Task: estimate the r2SCAN shifted to the HSE06 gap result for Li4SbSe8Y3 [R-3m, no. 166].
Answer: refractive index at long wavelengths 2.71, electronic permittivity 7.37, refractive index at 589 nm 3.02, birefringence at long wavelengths 0.150, birefringence at 589 nm 0.243 and onset of direct absorption at 1 per μm 2.83 eV

Task: estimate the r2SCAN shifted to the HSE06 gap result for the rubidium potassium plutonium oxide Rb4KPu3O12 [Im-3m, no. 229].
Answer: refractive index at long wavelengths 2.10, electronic permittivity 4.43, refractive index at 589 nm 2.29, onset of direct absorption at 1 per μm 2.49 eV, calculated onset above band gap 0.27 eV and onset of direct absorption at 10 per μm 2.69 eV

Task: estimate the r2SCAN shifted to the HSE06 gap + SOC result for BaO8PbS2 [Pmc21, no. 26].
Answer: refractive index at long wavelengths 1.79, electronic permittivity 3.21, refractive index at 589 nm 1.82, birefringence at long wavelengths 0.020, birefringence at 589 nm 0.021 and Abbe number 47

Q: What does r2SCAN+rVV10 shifted to the HSE06 gap give for HI2U [R3m, no. 160]?
A: The refractive index at long wavelengths is 2.34, the electronic permittivity is 5.47, the refractive index at 589 nm is 2.64, the birefringence at long wavelengths is 0.094, the birefringence at 589 nm is 0.286 and the onset of direct absorption at 1 per μm is 2.13 eV.

Task: estimate the r2SCAN+rVV10 shifted to the HSE06 gap result for C24H32N2O4 [P-1, no. 2].
Answer: refractive index at long wavelengths 1.75, electronic permittivity 3.06, refractive index at 589 nm 1.81, birefringence at long wavelengths 0.373, birefringence at 589 nm 0.442 and Abbe number 16

When AgBr (Fm-3m) is measured, the refractive index is 2.2 (mid-IR optics) and the electronic permittivity is 4.6 (table mostly at 300 K).
Task: estimate the r2SCAN shifted to the HSE06 gap result for rock-salt AgBr [Fm-3m].
Answer: refractive index at long wavelengths 2.24, electronic permittivity 5.01, refractive index at 589 nm 2.34, onset of direct absorption at 1 per μm 3.78 eV, calculated onset above band gap 1.75 eV and onset of direct absorption at 10 per μm 3.88 eV

Q: What does r2SCAN+rVV10 shifted to the HSE06 gap give for the rubidium strontium uranium selenide Rb3Sr2USe6 [C2/m, no. 12]?
A: The refractive index at long wavelengths is 2.17, the electronic permittivity is 4.72, the refractive index at 589 nm is 2.34, the birefringence at long wavelengths is 0.063, the birefringence at 589 nm is 0.102 and the onset of direct absorption at 1 per μm is 2.59 eV.

Task: estimate the r2SCAN shifted to the HSE06 gap result for ordered GdAgSe0.5S1.5 [Cm, no. 8].
Answer: refractive index at long wavelengths 2.64, electronic permittivity 6.99, refractive index at 589 nm 2.90, birefringence at long wavelengths 0.100, birefringence at 589 nm 0.100 and onset of direct absorption at 1 per μm 2.57 eV

Task: estimate the r2SCAN+rVV10 shifted to the HSE06 gap result for BrMgS2Sb [C2/m, no. 12].
Answer: refractive index at long wavelengths 2.61, electronic permittivity 6.82, refractive index at 589 nm 2.83, birefringence at long wavelengths 0.312, birefringence at 589 nm 0.430 and onset of direct absorption at 1 per μm 2.75 eV

Q: What does r2SCAN shifted to the HSE06 gap give for Ruddlesden-Popper strontium orthostannate [I4/mmm, no. 139]?
A: The refractive index at long wavelengths is 1.85, the electronic permittivity is 3.44, the refractive index at 589 nm is 1.88, the birefringence at long wavelengths is 0.029, the birefringence at 589 nm is 0.030 and the Abbe number is 41.

Task: estimate the r2SCAN+U shifted to the HSE06 gap result for the potassium sodium chromium fluoride KNa2CrF6 [P21/c, no. 14].
Answer: refractive index at long wavelengths 1.41, electronic permittivity 1.99, refractive index at 589 nm 1.42, birefringence at long wavelengths 0.007, birefringence at 589 nm 0.007 and Abbe number 79

Task: estimate the r2SCAN shifted to the HSE06 gap result for the cesium mercury fluoride CsHg2F5 [Immm, no. 71].
Answer: refractive index at long wavelengths 1.71, electronic permittivity 2.92, refractive index at 589 nm 1.74, birefringence at long wavelengths 0.048, birefringence at 589 nm 0.058 and Abbe number 33

Q: What does r2SCAN+rVV10 shifted to the HSE06 gap give for the cesium scandium zirconium telluride Cs2Sc2ZrTe6 [C2/m, no. 12]?
A: The refractive index at long wavelengths is 2.82, the electronic permittivity is 7.97, the refractive index at 589 nm is 3.36, the birefringence at long wavelengths is 0.435, the birefringence at 589 nm is 0.614 and the onset of direct absorption at 1 per μm is 1.58 eV.

Task: estimate the r2SCAN+rVV10 shifted to the HSE06 gap result for ClI5Tl2Zr [I4mm, no. 107].
Answer: refractive index at long wavelengths 2.33, electronic permittivity 5.44, refractive index at 589 nm 2.57, birefringence at long wavelengths 0.011, birefringence at 589 nm 0.026 and onset of direct absorption at 1 per μm 2.48 eV

Q: What does r2SCAN shifted to the HSE06 gap give for LiScTeS4 [Imma]?
A: The refractive index at long wavelengths is 3.04, the electronic permittivity is 9.23, the refractive index at 589 nm is 4.04, the birefringence at long wavelengths is 0.169, the birefringence at 589 nm is 0.508 and the onset of direct absorption at 1 per μm is 2.07 eV.

Q: What does r2SCAN+rVV10 shifted to the HSE06 gap give for Br2Gd2Ge [P-3m1, no. 164]?
A: The refractive index at long wavelengths is 3.44, the electronic permittivity is 11.8, the refractive index at 589 nm is 2.49, the birefringence at long wavelengths is 1.026, the birefringence at 589 nm is 1.340 and the onset of direct absorption at 1 per μm is 0.79 eV.

Q: What does r2SCAN+U shifted to the HSE06 gap give for the magnesium nickel manganese fluoride MgNiMnF6 [P-31c, no. 163]?
A: The refractive index at long wavelengths is 1.48, the electronic permittivity is 2.19, the refractive index at 589 nm is 1.49, the birefringence at long wavelengths is 0.016, the birefringence at 589 nm is 0.016 and the Abbe number is 72.

Q: What does r2SCAN+rVV10 shifted to the HSE06 gap give for C5H8Cu2N4 [Pna21]?
A: The refractive index at long wavelengths is 1.81, the electronic permittivity is 3.29, the refractive index at 589 nm is 1.87, the birefringence at long wavelengths is 0.087, the birefringence at 589 nm is 0.093 and the Abbe number is 20.

Q: What does r2SCAN+rVV10 shifted to the HSE06 gap give for ordered Cs0.5Li0.5NdS2 [Cmcm, no. 63]?
A: The refractive index at long wavelengths is 2.25, the electronic permittivity is 5.08, the refractive index at 589 nm is 2.38, the birefringence at long wavelengths is 0.049, the birefringence at 589 nm is 0.067 and the onset of direct absorption at 1 per μm is 3.10 eV.

Q: What does r2SCAN+rVV10 shifted to the HSE06 gap give for NaAt·2H2O [P-1]?
A: The refractive index at long wavelengths is 1.72, the electronic permittivity is 2.97, the refractive index at 589 nm is 1.77, the birefringence at long wavelengths is 0.036, the birefringence at 589 nm is 0.043 and the Abbe number is 23.

Q: What does r2SCAN shifted to the HSE06 gap give for CuDy3S7Si [P63, no. 173]?
A: The refractive index at long wavelengths is 2.57, the electronic permittivity is 6.60, the refractive index at 589 nm is 2.71, the birefringence at long wavelengths is 0.071, the birefringence at 589 nm is 0.094 and the Abbe number is 14.

Q: What does r2SCAN+rVV10 shifted to the HSE06 gap give for the silver cadmium indium sulfide AgCd2InS4 [Cm, no. 8]?
A: The refractive index at long wavelengths is 2.40, the electronic permittivity is 5.77, the refractive index at 589 nm is 2.50, the birefringence at long wavelengths is 0.021, the birefringence at 589 nm is 0.200 and the onset of direct absorption at 1 per μm is 1.38 eV.

Task: estimate the r2SCAN shifted to the HSE06 gap + SOC result for the bismuth gallium aluminum selenide BiGaAlSe4 [P4/nnc, no. 126].
Answer: refractive index at long wavelengths 2.84, electronic permittivity 8.07, refractive index at 589 nm 3.41, birefringence at long wavelengths 0.150, birefringence at 589 nm 0.261 and onset of direct absorption at 1 per μm 2.29 eV

Task: estimate the r2SCAN shifted to the HSE06 gap result for the magnesium manganese selenide Mg6MnSe8 [Fm-3m, no. 225].
Answer: refractive index at long wavelengths 2.76, electronic permittivity 7.61, refractive index at 589 nm 2.86, onset of direct absorption at 1 per μm 1.22 eV, calculated onset above band gap 0.53 eV and onset of direct absorption at 10 per μm 1.50 eV